First-principles data

Compound & Symmetry & Case & Theory & Remark & Substitution energy E_sub [eV] \\
\hline
CrHf2N6Zr3 & No. 164 & vanadium-on-Hf substitution, 1 in 6 & r2SCAN+rVV10 & doubtful: it includes the strain energy of another functional's geometry & 1.21 \\
beta-PbO2 & P42/mnm & Rh substituting for Pb, 1 in 8 & r2SCAN & doubtful & 0.74 \\
Li3Mg & No. 221 & Hg-on-Li substitution (HgLi), 1 in 24 & PBEsol & doubtful & -1.10 \\
Fe3Ni5 & No. 65 & Ru-on-Fe substitution (RuFe) (next to 4 Fe and 8 Ni), 1 in 12 & r2SCAN & - & 0.46 \\
InN3Zr4 & No. 194 & C-on-N substitution (CN) (site 2 of 2), 1 in 18 & LDA & doubtful: it includes the strain energy of another functional's geometry & 2.28 \\
wurtzite-stannite CZGS & No. 31 & Br-on-S substitution (BrS) (site 2 of 3), 1 in 16 & r2SCAN & - & 1.19 \\
As3Ga6N2P & No. 1 & S-on-N substitution (SN) (site 2 of 2), 1 in 4 & LDA & doubtful: it includes the strain energy of another functional's geometry & -0.67 \\
hexagonal cadmium telluride & - & Co-on-Cd substitution (CoCd), 1 in 18 & r2SCAN & - & 1.26 \\
As3Ge2Mg2P & No. 5 & In-on-Ge substitution (InGe), 1 in 8 & r2SCAN & - & 0.43 \\
As2Te3 (arsenic(III) telluride) & No. 2 & Bi-on-Te substitution (BiTe) (6-fold site), 1 in 21 & rVV10 & - & 0.74 \\
As4Ga5Sb & No. 82 & Zn-on-Ga substitution (ZnGa) (next to 4 As), 1 in 20 & r2SCAN & doubtful & 0.55 \\
MgPb3S4 & C2/m & Ag substituting for Mg, 1 in 6 & PBEsol & - & 3.02 \\
GaInSe2 & No. 187 & Pb-on-Ga substitution (PbGa) (next to 1 In and 3 Se), 1 in 12 & rVV10 & - & 1.04 \\
fluorite-type CoSi2 & Fm-3m & Ir substituting for Co, 1 in 8 & PBEsol & - & 0.28 \\
α-mercuric sulfide & - & Mo-on-Hg substitution (MoHg), 1 in 12 & SevenNet-l3i5 (machine-learned potential) & doubtful: it includes the strain energy of another functional's geometry & 0.62 \\
Cu6PdPt & No. 123 & Mn-on-Pd substitution (MnPd), 1 in 4 & r2SCAN & - & 0.24 \\